Computed values

formula & case & theory & remark & result \\
\hline
free-standing (011) slab of polar orthorhombic (Pca21) HfO2 with 4 cation layers & polar axis along c, 1×2 cell, 1 O²⁻ moved from the negative to the positive face per 74 Å² cell, face polarity as cut & LDA on r2SCAN+rVV10 geometries & not checked against measurements; the film left that phase as it relaxed, and what it became depends on the search; the bare film is only metastable & formation energy per surface charge pair, referenced to the bare film (negative values are favorable) -3.031 eV \\
isolated slab with 6 metal-atom layers built from bulk P42/nmc Hf0.5Zr0.5O2 in the (001) orientation & cations ordered in alternating Hf and Zr planes, 4 H2O added to each face of the 26 Å² surface cell, Miller indices for a 3.6 × 3.6 × 5.2 Å cell & PBEsol on r2SCAN+rVV10 geometries & the same calculation in r2SCAN+rVV10 missed its lab check; the bare film is only metastable; it may have no barrier to the lower form; only metastable & reaction energy per H2O taken up by the bare film (negative if exothermic) -0.954 eV \\
a free-standing (100) film of 6 cation layers cut from cubic (Fm-3m) ZrO2 & with 1 H2O taken up on each face per 26 Å² cell & LDA on r2SCAN+rVV10 geometries & the same calculation in r2SCAN+rVV10 missed its lab check; the film left that phase as it relaxed, and what it became depends on the search; the bare film was held to its symmetry & reaction energy per H2O taken up by the bare film (negative if exothermic) -3.814 eV \\